Computed values

Calculations on Co substituting for Ru at the Σ3 (112)[1-10] symmetric tilt grain boundary in CsCl-type RuAl (2.29 solute atoms per nm²) with LDA (remark: the functionals differ on the solute's moment) yield a Co solute magnetic moment of 0.74 μB.

With LDA, we obtain for Co substituting for Ni at the Σ3 (112)[1-10] symmetric tilt grain boundary in CsCl-type NiAl (2.49 solute atoms per nm²) (remark: the solute's site lies off the boundary plane; the functionals differ on the solute's moment) a Co solute magnetic moment of 0.00 μB.

Calculations on Co at the Σ7 (321)[-111] symmetric tilt grain boundary in bcc W (substituting for W, 1.06 solute atoms per nm²) with PBEsol (remark: the functionals differ on the solute's moment) yield a Co solute magnetic moment of 0.00 μB.

With r2SCAN, we obtain for the Co-decorated (112̄4)[11̄00] symmetric tilt grain boundary in hcp Ru (taking the place of ruthenium atoms, 1.55 solute atoms per square nanometre) (remark: the functionals differ on the solute's moment) a Co solute magnetic moment of 1.62 μB.

Calculations on Co at the Σ9 (221)[1-10] symmetric tilt grain boundary in fcc Cu (substituting for Cu, 2.61 solute atoms per nm²) with PBEsol (remark: the solute's site lies off the boundary plane) yield a Co solute magnetic moment of 1.08 μB.

Calculations on cobalt at a Σ5 (001) twist grain boundary in face-centered cubic rhodium (taking the place of rhodium atoms, 1.38 solute atoms per square nanometre) with PBEsol yield a Co solute magnetic moment of 1.63 μB.

With PBEsol, we obtain for Co substituting for Si at the (110) twin boundary in MnP-type NiSi (1.47 solute atoms per nm²) a Co solute magnetic moment of 1.09 μB.

With r2SCAN, we obtain for θ-CuAl₂ symmetric tilt grain boundary (101)[010] with substitutional Co on Al sites (1.08 at/nm² of solute) (remark: a lower structure of the clean boundary exists; the functionals differ on the solute's moment) a Co solute magnetic moment of 0.42 μB.